Task: estimate the HSE06 at r2SCAN's lattice result for a vacancy–aluminum defect pair (VY–AlY) in bixbyite yttrium oxide (q = -3, point group C1).
Answer: mean distance from Al to 2 O neighbours (for the defect's Al) 1.793 Å